First-principles data

At the PBEsol level, LiSr2AlSi2 (Ibam) shows a calculated VBM–CBM gap of 0.00 eV.
At the r2SCAN level, LiGa2Al4SnAs7 (R3m) shows a calculated VBM–CBM gap of 1.29 eV.
According to HSE06+D3, GaS (P2/m) has a calculated VBM–CBM gap of 2.67 eV. When GaS (β) is measured, the band gap is 2.5 eV (indirect).
At the r2SCAN+U level, Sr3WO6 (C2/c) shows a calculated VBM–CBM gap of 3.31 eV.
At the r2SCAN level, Na2InIrS4 (P2/c) shows a calculated VBM–CBM gap of 2.02 eV.
According to HSE06, Co2Al4O9 (P-3c1) has a calculated VBM–CBM gap of 4.57 eV.
At the r2SCAN level, HfTaCN (R3m) shows a calculated VBM–CBM gap of 0.00 eV.
At the DD-RSH-CAM with spin-orbit coupling level, NaCd2AlTe4 (Pmn2_1) shows a calculated VBM–CBM gap of 2.47 eV.
At the r2SCAN level, Mg2Hf3Ge3 (P63/mcm) shows a calculated VBM–CBM gap of 0.00 eV.
At the r2SCAN level, SmHfZr4GeNbO16 (P1) (remark: 4f levels left out) shows a calculated VBM–CBM gap of 3.93 eV.
According to r2SCAN, AlBO3 (P6_322) has a calculated VBM–CBM gap of 4.39 eV.
According to G0W0 with spin-orbit coupling, Lu2TiO5 (Cmcm) has a calculated VBM–CBM gap of 5.26 eV.
According to r2SCAN, Ho6ReO12 (P2_1/c) (remark: 4f levels left out) has a calculated VBM–CBM gap of 0.96 eV.
At the r2SCAN+rVV10 level, TiNiSb (P6_3mc) shows a calculated VBM–CBM gap of 0.00 eV.
According to HSE06, In3Sn(PF6)3Cl2 (P1) has a calculated VBM–CBM gap of 4.09 eV.
According to G0W0 with spin-orbit coupling, Ga3AlN4 (Pmn21) has a calculated VBM–CBM gap of 4.19 eV. Experiment gives Al0.25Ga0.75N (alloy, amorphous) an optical gap of 4.1 eV (film, from transmission cutoff near 300 nm, UV-visible transmission).
According to HSE06, Ag2HgSnS4 (I-42m) has a calculated VBM–CBM gap of 0.95 eV. In the lab, Ag2HgSnS4 (orthorhombic) shows a band gap of 1.45 eV (77 K).
At the HSE06 level, Ba2LaGaO5 (P2_1/c) shows a calculated VBM–CBM gap of 5.31 eV.
At the r2SCAN level, Ba7Zr6TiO21 (R-3) shows a calculated VBM–CBM gap of 3.28 eV.
At the HSE06 level, NbSI2 (P1) shows a calculated VBM–CBM gap of 1.38 eV.
At the HSE06 level, NaCaTi3NbV2Co6Sb8 (Pm) shows a calculated VBM–CBM gap of 0.25 eV.
According to r2SCAN+rVV10, K18Pr16Se3S32 (P2) (remark: 4f levels left out) has a calculated VBM–CBM gap of 1.00 eV.
According to DD-r2SCANH with spin-orbit coupling, Sr3Lu4O9 (R32) has a calculated VBM–CBM gap of 5.79 eV.
At the r2SCAN+rVV10 level, Be3PdTe4 (P-4m2) shows a calculated VBM–CBM gap of 0.65 eV.
According to HSE06, BPH6 (Pmn2_1) has a calculated VBM–CBM gap of 7.30 eV.
According to HSE06, Se8S (P1) has a calculated VBM–CBM gap of 2.02 eV.
At the r2SCAN+rVV10 level, K3NaMg2Si2O8 (C2) shows a calculated VBM–CBM gap of 4.38 eV.
According to HSE06, InTeI (P3m1) has a calculated VBM–CBM gap of 1.80 eV.
At the HSE06 level, TlLuO2 (R-3m) shows a calculated VBM–CBM gap of 1.93 eV.
At the r2SCAN level, CrVO4-type VPO4 (Cmcm) shows a calculated VBM–CBM gap of 0.82 eV.
At the HSE06 level, Ba11AlAs9 (Iba2) shows a calculated VBM–CBM gap of 1.56 eV.
According to r2SCAN, Ag2ZnSiTe4 (I-4) has a calculated VBM–CBM gap of 1.08 eV.